Compound; Case; Theory; Remark; Effective coordination number in cation layer 1 (counted from the face with the higher vacuum level); Effective coordination number in cation layer 2 (counted from the face with the higher vacuum level); Effective coordination number in cation layer 3 (counted from the face with the higher vacuum level); Effective coordination number in cation layer 4 (counted from the face with the higher vacuum level); Effective coordination number in cation layer 5 (counted from the face with the higher vacuum level); Effective coordination number in cation layer 6 (counted from the face with the higher vacuum level)
a free-standing (001) film of 6 cation layers cut from tetragonal (P42/nmc) ZrO2; indexed on a 3.6 × 3.6 × 5.2 Å cell, with 2 × (O replaced by 2 F) on each face per 26 Å² cell; r²SCAN+rVV10; "not checked against measurements; it may have no barrier to the lower form; only metastable"; 6.5; 7.3; 6.9; 7.4; 7.0; 6.5